Simulation summary

Formula & Symmetry & Case & Theory & Remark & Result \\
\hline
Cl out-diffusion at the Cu(111) surface & - & 2.0 Cl·nm⁻², most stable 2.15–4.3 Å subsurface site → most stable surface site & RPBE on rescaled rev-vdW-DF2 geometries & not checked against measurements; a whole plane shifted sideways, so it may depend on the slab's size; metastable, as a structure with a displaced host atom lies lower; the saddle leads to a state with a displaced host atom; not the effective barrier, as the route passes a lower minimum that would trap the atom & energy of the saddle point relative to the starting site, without zero-point energy 0.02 eV \\
B1 lead(II) sulfide & - & nitrogen interstitial & HSE06 & a lower state may be missing; this method missed its lab check & minimum stable charge q_min -1 e \\
wurtzite gallium nitride & P63mc & gallium interstitial adjacent to indium replacing gallium, charge +1, atom: Ga with 3 N at 1.90 to 2.13 Å and 5 Ga at 2.24 to 2.64 Å, part of the defect & r2SCAN & - & QTAIM atomic charge of Ga in the ground state 0.81 e; defect-induced change in the Bader charge on gallium -0.80 e \\
HfO2:Ti (Pca2₁, Ti on 6.25% of cation sites) & - & (001) film, equibiaxial strain +2%, one SQS realization (Hf30Ti2O64), lowest unconstrained path found for polarization switching in 32 f.u. & HSE06 on r2SCAN+rVV10 geometries & not checked against measurements; the path passes a structure below both polar states; its saddle is one of uniform reversal & ferroelectric switching barrier 3.0 meV per formula unit \\
adsorbed CH2CHCHC → adsorbed CHCHCHC + adsorbed H on θ-CuAl2(101) with Al/Cu termination & - & - & harmonic transition-state theory on RPBE//rev-vdW-DF2 & - & log10 of the reverse rate constant in s⁻¹ at 300 °C, per site at unit coverages 6.8 \\
gas-phase dissociative ionization e⁻ + WHEt5 → WHEt4⁺ (rearranged) + C2H5 + 2 e⁻ & - & - & B2GP-PLYP-D3(BJ)//ωB97X-D3(BJ) & not checked against measurements; a ground state's spin is unsure & Eth (thermochemical, 0 K) 7.63 eV \\
gas-phase protolysis Mo(N(CH3)2)4 + (CH3)2NNH2 → Mo(CH3N(CH3)NH)(N(CH3)2)3 + HN(CH3)2 & - & - & transition-state theory with Eckart tunneling on ωB97M-V//ωB97X-D3(BJ) & this method missed its lab check on rates; part of the path wasn't followed, so the barrier may be higher & high-pressure-limit log₁₀(reaction efficiency per collision) at 100 °C -14.9; high-pressure-limit log₁₀(reaction efficiency per collision) at 200 °C -13.2; high-pressure-limit log₁₀(reaction efficiency per collision) at 300 °C -12.1; high-pressure-limit log₁₀(reaction efficiency per collision) at 400 °C -11.2 \\
amorphous In-Ga oxide (In:Ga = 2:1) & - & O atom (bonded to 3 In and 1 Ga; 2.96 Å from the defect) at an O vacancy holding one H (charge +1; as H on metal; the missing O was bonded to 4 In; nearest metals In at 2.0 Å, In at 2.2 Å, In at 2.3 Å, In at 2.6 Å and In at 3.6 Å) & HSE06 on r2SCAN geometries & such values missed their lab check; a learned potential made the glass & oxygen-17 quadrupolar coupling C_Q 2.10 MHz \\
rutile SnO2 & P42/mnm & Au on Sn's site, charge 0, spin 1/2, about C2h symmetry, nucleus: Sn with 6 O at 2.02 to 2.07 Å, 3.75 Å from the atom with the most spin, mean of 2 alike & HSE06 & the isotropic part lacks core polarization & isotropic ¹¹⁹Sn hyperfine coupling constant A_iso 15.2 MHz; ¹¹⁹Sn dipolar hyperfine coupling T (A∥ = a_iso + 2T) -5.67 MHz \\
tetragonal P4mm BaTiO3(001) ferroelectric capacitor with Pt(001) electrodes under short-circuit boundary conditions & - & 17 cation planes (TiO2 termination), fcc Pt in-plane strained to match the film, abrupt single-domain, top-side terminal cations entirely replaced by Sn, P up with the top interface on its head side & LDA on r2SCAN+rVV10 geometries & not checked against measurements; carriers spilled into the film in r2SCAN+rVV10, so barriers and fields reflect a pinned band edge, not the interface in the reference capacitor & top-interface CBO shift from the stoichiometric-interface value 1.59 eV \\
As substituting for Si at the coincidence interface of tetragonal MoSi2(110) with bcc Ta(110) & - & 1 solute per 1.06 nm², 3:7 surface unit cell match, twist angle 24.7°, Ta strain 1.4% and -3.1% & PBEsol & not checked against measurements; an idealized interface, with no sites tried inside the Ta & E_seg at the most stable segregation site, relative to a substitutional site in bulk MoSi2 (negative if bound) -0.41 eV \\
the transition state of the gas-phase protolysis Ru(C2H5)Cp(CO)2 + CH3CH2OH → Ru(CH3CH2O)(C2H5)(CO)2 + CpH & - & singlet path & ωB97X-D3(BJ) & - & incipient H–C bond distance 1.25 Å; BO_Mayer(H–C) of the forming bond 0.64 \\
Ir in place of one Co atom 2.1 Å below the Al/Co-terminated CoAl(110) surface & - & - & rev-vdW-DF2 & this method missed its lab check on pure metals & ΔE for host + Ir(s) → host with Ir replacing one Co + Co(s, ferromagnetic) -0.59 eV; ΔE_seg (this site minus the equivalent site at 4.1 Å depth) -0.02 eV \\
fluorinated monoclinic ZrO2(-111), with 18.0 F per nm² & - & reaction Zr* + 4 F* + 3 Hacnac(g) → Zr vacancy + ZrF(acnac)3(g) + 3 HF(g) (acnac = 4-iminopent-2-en-2-olate) at a top Zr atom (originally bonded to 6 F; already out on the surface, 6.4 Å from its lattice site), in a rebuilt form of the surface, 1.33 nm² cell & HSE06-D3(BJ)//r2SCAN+rVV10 & r2SCAN+rVV10 missed its lab check on which materials etch; the last uptake includes an O atom's return to its site; the surface has many rebuilt forms, and lower ones may exist; the surface is metastable, as it has a lower form & net reaction energy per atom removed 2.87 eV \\
gaseous VCp & - & name: (cyclopentadienyl)vanadium & G0W0@ωB97X-D3(BJ)//ωB97X-D3(BJ) & not checked against measurements & binding energy of the occupied level numbered 7 from the HOMO, degenerate sets counted once 13.7 eV; binding energy of the occupied level numbered 8 from the HOMO, degenerate sets counted once 14.2 eV; binding energy of the occupied level numbered 9 from the HOMO, degenerate sets counted once 18.0 eV; binding energy of the occupied level numbered 10 from the HOMO, degenerate sets counted once 18.4 eV; binding energy of the occupied level numbered 11 from the HOMO, degenerate sets counted once 22.9 eV; binding energy of the occupied level numbered 12 from the HOMO, degenerate sets counted once 27.4 eV \\
monoclinic hafnia & - & magnesium replacing hafnium adjacent to carbon replacing oxygen, defect charge -2, O site with CN = 3, host d(O–Hf) = 2.04–2.14 Å & r2SCAN & such values missed their lab check & initial-state O 1s BE shift vs. pristine bulk (one atom, 2.1 Å from defect center) -0.58 eV; initial-state O 1s BE shift vs. pristine bulk (one atom, 2.2 Å from defect center) -0.76 eV; initial-state O 1s BE shift vs. pristine bulk (one atom, 2.5 Å from defect center) -0.70 eV; initial-state O 1s BE shift vs. pristine bulk (one atom, 2.7 Å from defect center) -0.86 eV; initial-state O 1s BE shift vs. pristine bulk (one atom, 2.9 Å from defect center) -0.55 eV; initial-state O 1s BE shift vs. pristine bulk (one atom, 3.0 Å from defect center) 1.20 eV \\
oxygen vacancy in amorphous In–Ga–Zn–O (In:Ga:Zn = 2:1:2) & - & 2 In, 1 Ga and 1 Zn in the first coordination shell of the O site, averaged over 5 sites & HSE06 & a learned potential made the glass; not checked against measurements & Ea,min (single vacancy hop, q = +2) 0.76 eV \\
Si(111) with a monolayer of H (one on each outermost Si atom) & - & etch step (*Si)3Si(OH) + H2O2(g) → (*Si)2Si(OH)2 + *Si(OH) (H2O2 breaking the Si-Si back bond), in-plane cell area of 1.15 nm² & HSE06-D3(BJ)//r2SCAN+rVV10 & not checked against measurements & energy change on forming the product from the separated reactants -3.64 eV \\
amorphous oxide of In and Zn in the atomic ratio 5:1 & - & O atom (bonded to 3 In and 1 Zn; 3.36 Å from the defect) at an O vacancy (charge +2; the missing O was bonded to 3 In; nearest metals In at 1.9 Å, In at 2.0 Å, In at 2.2 Å, In at 3.7 Å and In at 3.9 Å) & r2SCAN & such values missed their lab check; a learned potential made the glass & oxygen-17 quadrupolar coupling C_Q -2.51 MHz; ηQ 0.78 \\
amorphous InGaZnO_x (In/Ga/Zn molar ratio 2/1/1) & - & O atom (neighbours Zn at 1.99 Å (which has 4 O), Zn at 2.02 Å (5 O), Zn at 2.06 Å (4 O), In at 2.22 Å (6 O)), pristine, quenched model 6, 1 eV broadening, energies calibrated against the measured ZnO peak & LAK with a full core hole on r2SCAN geometries & not checked against measurements; a learned potential made the glass & O K-edge absorption cross section at the 1st of 3 peaks 1.47 Mb; O K-edge absorption cross section at the 2nd of 3 peaks 0.67 Mb; σ_peak (O K-edge XAS, peak 3 of 3) 0.45 Mb \\
fluorinated bixbyite Y2O3(111) with 9.3 F/nm² & - & etch step HCl(g) → Cl (on 1 Y) + H (on 1 O) (HCl splitting its H-Cl bond, starting over Y and O), cell area 1.94 nm² & rev-vdW-DF2//r2SCAN+rVV10 & not checked against measurements; the surface has many forms, and lower ones may exist & energy of the product relative to the separated reactants -1.42 eV \\
wurtzite aluminum nitride & - & magnesium replacing aluminum adjacent to calcium replacing aluminum, charge +1, spin 3/2, about Cs symmetry, nucleus: Al with 4 N at 1.86 to 1.90 Å, 5.24 Å from the atom with the most spin, mean of 2 alike & HSE06 & a state with opposed spins is lower; the ground state is unsure; the isotropic part lacks core polarization & aluminum-27 A-tensor principal value closest to zero -8.58 MHz; principal ²⁷Al hyperfine coupling of second-largest magnitude -9.42 MHz; largest-magnitude principal value of the ²⁷Al hyperfine tensor -9.59 MHz \\
gaseous SbPhCl2 & - & name: dichloro(phenyl)antimony & binary-encounter-Bethe (BEB) theory on G0W0 levels//ωB97X-D3(BJ) & not checked against measurements & 10 eV total electron ionisation (EI) cross-section 0.161 Å²; 12 eV total electron ionisation (EI) cross-section 1.32 Å²; 15 eV total electron ionisation (EI) cross-section 4.63 Å²; 20 eV total electron ionisation (EI) cross-section 10.4 Å²; 30 eV total electron ionisation (EI) cross-section 18.4 Å²; 50 eV total electron ionisation (EI) cross-section 24.3 Å² \\
aqueous cleavage of the Si-B bond of SiH2(OH)-BH3⁻ (a cluster model of boron-doped silicon) by HF with H3O⁺ & - & direct mechanism with no adduct intermediate, 3 additional explicit waters, preformed etchant complex at 1 mol/L & r2SCAN-D4/SMD//B3LYP-D4 & this method missed its lab check & ΔG(separated reactants → reactant complex) at 25 °C 7.0 kJ mol⁻¹; Gibbs free energy of the first transition state (H transfer) relative to the separated reactants at 25 °C 49.8 kJ mol⁻¹; ΔG(INT) vs. separated reactants (bond intact, 25 °C) -15.3 kJ mol⁻¹; Gibbs energy of the second transition state relative to the separated reactants (Si-F forms, Si-B breaks and 2 H transfers, 25 °C) -1.5 kJ/mol; relative Gibbs energy of the post-reaction complex (25 °C, separated reactants as zero) -99.2 kJ mol⁻¹ \\